At the PET-OMAD-S (machine-learned potential) level, I replacing Br in AuBr<sub>2</sub>Se<sub>6</sub> (P-1) (substitution level 1/6) (remark: doubtful: it includes the strain energy of another functional's geometry) shows a ΔE<sub>sub</sub> of 0.14 eV.

According to HSE06, the (010) surface of Sc5GeS5 (C2/m) (7.8 Å film) has a calculated band-gap energy of 0.00 eV.

According to r2SCAN, a (010)-oriented surface of Ca<sub>6</sub>Pd<sub>5</sub>Ag intermetallic (Cmmm) (d<sub>slab</sub> = 7.4 Å) has a mean NN distance of 2.964 Å, a vertical distance between the film's topmost and bottommost nuclei of 5.206 Å and a shortest interatomic distance d<sub>min</sub> of 2.868 Å.

At the PBEsol level, Nb substituting for Mn in Cs2MnBr6 (Fm-3m) (1 in 4) shows a total magnetic moment per cell of 10 Bohr magnetons and a largest atomic spin magnetic moment of 3.191 Bohr magnetons.